Calculated properties

crystal & space group & functional & net spin moment [μ_B/atom] \\
\hline
InScTi$_{2}$Ag$_{2}$ & I4mm, no. 107 & r2SCAN meta-GGA & 0.50 \\
FeIn & P6/mmm & LAK & 1.25 \\
MnPtO$_{4}$ & P-1, no. 2 & r2SCAN meta-GGA & 0.00 \\
RhAg$_{5}$ & P4/mmm, no. 123 & r2SCAN+rVV10 & 0.13 \\